{"compound": "pristine NiAl(110)", "system": "ordered monolayer of the phosphonic acid C6H2F5O3P (R-PO(OH)2 → RPO3H* + ½ H2, R = pentafluorophenyl)", "method": "optB88-vdW on rev-vdW-DF2 geometries", "remark": "this kind of calculation missed its lab check", "coverage Γ of lowest E per molecule (tested at 2.89, 3.46 and 4.33) [molecules/nm²]": 2.89}
{"compound": "pristine RuAl(110)", "system": "ordered monolayer of the phosphonic acid C6H2F5O3P (R-PO(OH)2 → RPO3H* + ½ H2, R = pentafluorophenyl)", "method": "BEEF-vdW on rev-vdW-DF2 geometries", "remark": "this kind of calculation missed its lab check; r2SCAN+rVV10's magnetism here may be an artefact", "coverage Γ of lowest E per molecule (tested at 2.66, 3.19 and 3.99) [molecules/nm²]": 3.99}
{"compound": "clean anatase TiO2(101) surface", "system": "ordered monolayer of the carboxylic acid C12H22O2 (R-COOH → RCOO* + H*, R = undec-10-enyl, H* on a surface anion)", "method": "optB88-vdW on rev-vdW-DF2 geometries", "remark": "this kind of calculation missed its lab check", "coverage Γ of lowest E per molecule (tested at 2.58, 3.45 and 5.17) [molecules/nm²]": 3.45}
{"compound": "bare (111)-oriented aluminum surface", "system": "ordered monolayer of the carboxylic acid C12H24O2 (R-COOH → RCOO* + ½ H2, R = undecyl)", "method": "r2SCAN+rVV10 on rev-vdW-DF2 geometries", "remark": "this kind of calculation missed its lab check", "coverage Γ of lowest E per molecule (tested at 3.63, 4.15 and 4.84) [molecules/nm²]": 4.84}
{"compound": "bare monoclinic ZrO2(001)", "system": "ordered monolayer of the thiol C6H6S (R-SH → RS* + H*, R = phenyl, H* on a surface anion)", "method": "optB88-vdW on rev-vdW-DF2 geometries", "remark": "this kind of calculation missed its lab check", "surface coverage giving the lowest energy per molecule, out of 2.48 and 3.73 [molecules/nm²]": 2.48}
{"compound": "clean hexagonal La2O3(0001) slab", "system": "ordered monolayer of the carboxylic acid C5H10O2 (R-COOH → RCOO* + H*, R = butyl, H* on a surface anion)", "method": "r2SCAN+rVV10 on rev-vdW-DF2 geometries", "remark": "this kind of calculation missed its lab check; at one density or more, includes a rearrangement of the surface", "coverage Γ of lowest E per molecule (tested at 2.99, 3.74 and 4.99) [molecules/nm²]": 3.74}
{"compound": "bare (111)-oriented palladium surface", "system": "ordered monolayer of the phosphonic acid C8H19O3P (R-PO(OH)2 → RPO3H* + ½ H2, R = octyl)", "method": "optB88-vdW on rev-vdW-DF2 geometries", "remark": "this kind of calculation missed its lab check; r2SCAN+rVV10's magnetism here may be an artefact; at one density or more, without spin, though the layer may be magnetic", "coverage Γ of lowest E per molecule (tested at 3.81, 4.36 and 5.09) [molecules/nm²]": 3.81}
{"compound": "bare (110)-oriented molybdenum surface", "system": "ordered monolayer of the alcohol C8H18O (R-OH → RO* + ½ H2, R = octyl)", "method": "BEEF-vdW on rev-vdW-DF2 geometries", "remark": "this kind of calculation missed its lab check", "coverage Γ of lowest E per molecule (tested at 3.58, 4.09 and 4.77) [molecules/nm²]": 4.09}
{"compound": "4H-SiC(0001), with one OH on each top Si atom", "system": "ordered monolayer of the silanetriol C12H25F3O3Si (O-H* + R-Si(OH)3 → O-Si(OH)2R* + H2O, R = 12,12,12-trifluorododecyl)", "method": "rev-vdW-DF2", "remark": "this kind of calculation missed its lab check; on the hexagonally stacked one of this polytype's two terraces; the silanes aren't cross-linked", "coverage Γ of lowest E per molecule (tested at 3.49, 4.07 and 4.88) [molecules/nm²]": 3.49}